DFT results

ZrWIr6 [P-6m2]; r2SCAN+D3(BJ); density of states within about 0.2 eV of the Fermi energy 0.391 states/eV per atom
Hf3ZrTi2Au3Cu3 [Cmm2], ε_[001] = +2.4%, uniaxial; r²SCAN; density of states within about 0.4 eV of the Fermi energy 0.518 states/eV per atom; E_strain 3.573 meV atom⁻¹; axial stress under uniaxial loading (tensile positive) 2.646 GPa
Ta2GaC MAX phase [P63/mmc], ε = +2.4% along [1-100], all other strain components zero; OFR2; calculated E_gap 0.00 eV
SrCaMgPSb [Cmc21]; OFR2; conduction-band effective mass 0.33 m_e
Hf6N2O [P-31m], external pressure of 2.5 GPa; r2SCAN+rVV10; density of states within about 0.2 eV of the Fermi energy 0.626 states/eV per atom
CdCN2 (cadmium cyanamide) [R-3m], ε_[11-20] = -0.75%, uniaxial; r²SCAN; E_strain 0.196 meV atom⁻¹; axial stress under uniaxial loading (tensile positive) -0.633 GPa
Ca2Au3Si [R-3m]; PET-MAD-S 1.6 (machine-learned potential); VRH shear modulus G 31.28 GPa; VRH Young's modulus 82.49 GPa; second-order elastic constant C11 132.1 GPa; second-order elastic constant C12 64.64 GPa; second-order elastic constant C13 45.50 GPa; second-order elastic constant C33 113.0 GPa
Sr3Be3Sb2AsH3 [R3]; PBEsol; enthalpy of formation -0.68 eV/atom
2H-BaNiO3 [P63/mmc], -3% uniaxial strain along [0001]; HSE06; calculated E_gap 3.30 eV
rock salt zinc(II) oxide, +1.5% biaxial strain in (110), no Poisson relaxation; DD-RSH-CAM; calculated minimum direct energy gap 4.246 eV; vs observed: unstrained ZnO (wurtzite, P63mc): band gap = 3.37 eV
CuHg2InSe4 [I-4]; r²SCAN; lattice parameter a 6.019 angstrom; c 11.90 angstrom; density 6.899 g/cm³; average nearest-neighbor distance 2.505 angstrom; smallest first-neighbour distance of mercury 2.688 angstrom; longest center-to-vertex distance in the Hg coordination polyhedron 2.690 angstrom
NaBi2TaO6 [R3]; SevenNet-l3i5 (machine-learned potential); compression modulus 62 GPa